{"formula": "monoclinic CdBiS2Br", "sg": "C2/m, no. 12", "case": "(010) slab, t_film = 6.0 Å", "xc": "DFT (LDA)", "remark": "doubtful: it includes the strain energy of another functional's geometry", "γ_surf [J/m^2]": 0.66}
{"formula": "tetragonal ordered Zn0.25Cd0.25Hg0.5S", "sg": "P-42m, no. 111", "xc": "optB88-vdW", "volume [A^3/atom]": 24.7}
{"formula": "ZrSi2", "sg": "Cmcm", "case": "(001) surface, 9.1 Å film", "xc": "DFT (LDA)", "vacuum work function [eV]": 4.57, "measured": "ZrSi2 (Cmcm): work function = 3.9 eV"}
{"formula": "MnNiP", "sg": "P-62m", "case": "neutral Mn-on-Ni antisite, 27-atom cell, from the pure elements", "xc": "DFT (LDA)", "remark": "doubtful: it includes the strain energy of another functional's geometry", "formation energy [eV]": -0.16}
{"formula": "rhombohedral Sn3Si15Ge17Sb", "sg": "R3m, no. 160", "xc": "DFT-PBE", "a [Å]": 12.14, "c [Å]": 19.79}
{"formula": "InAs (indium arsenide)", "case": "film, in (110) orientation,, t ≈ 11 Å, outermost As atoms replaced with Sb", "xc": "DFT-PBEsol", "electron affinity [eV]": 4.08}
{"formula": "trigonal Si2CGe", "sg": "P3m1, no. 156", "case": "Ga_Si center (3-fold site), site fraction 1/18", "xc": "DFT-r2SCAN", "DOS within ~0.4 eV of EF [states/eV per atom]": 0.117}
{"formula": "trigonal ordered In0.5Ga1.5BP3", "sg": "P3m1, no. 156", "case": "V_P[0] center (site 1 of 6), 36 atoms/cell", "xc": "DFT-r2SCAN", "total spin moment per cell [μ_B]": 1, "largest atomic spin magnetic moment [μ_B]": 0.117}
{"formula": "zinc-blende ZnS", "sg": "F-43m", "case": "(110) surface, 11.4 Å film", "xc": "DFT-PBEsol", "mean NN distance [Å]": 2.280, "slab thickness d between the centres of the outermost atoms [Å]": 9.773, "shortest interatomic distance [Å]": 2.247}
{"formula": "Sr2HfZrO6", "sg": "Pmna", "case": "neutral Zr vacancy, 40-atom cell, from the pure elements", "xc": "DFT-PBEsol", "formation energy [eV]": 17.14}
{"formula": "monoclinic ordered Hf0.6Zr0.4S1.8Se0.2", "sg": "Cm, no. 8", "xc": "r2SCAN+D3(BJ)-ATM", "orientationally averaged effective hole mass (harmonic average) [m0]": 0.746}
{"formula": "trigonal InAl2P3", "sg": "P3m1, no. 156", "case": "(11-20) slab, t_film = 5.9 Å", "xc": "DFT-PBE", "IP [eV]": 5.41}
{"formula": "NbWMoC3", "sg": "P3m1", "case": "N substituting for C (next to 3 Mo and 3 Nb), 1 in 12", "xc": "PET-OMAD-S (machine-learned potential)", "substitution energy E_sub [eV]": -1.76}
{"formula": "rhombohedral ordered Zr0.5Ti0.5N", "sg": "R-3m, no. 166", "case": "Ti-site vanadium, doped with 25% vanadium", "xc": "DFT-PBEsol", "DOS within ~0.4 eV of EF [states/eV per atom]": 0.390, "spin polarisation of the electronic states near the Fermi level [%]": 1.56, "largest atomic spin magnetic moment [μ_B]": 0.798}
{"formula": "tetragonal AlPS4 (aluminum thiophosphate)", "sg": "I-4, no. 82", "case": "Al_P[0] center, 30 atoms/cell", "xc": "DFT (LDA)", "calculated largest energy gap near the Fermi level [eV]": 2.120, "calculated E_LUMO − E_HOMO [eV]": 0.160}
{"formula": "rhombohedral Sb2Te3 (antimony(III) telluride)", "sg": "R-3m, no. 166", "case": "nanosheet, 1 layer thick", "xc": "PBEsol+D3(BJ)", "IP [eV]": 4.79}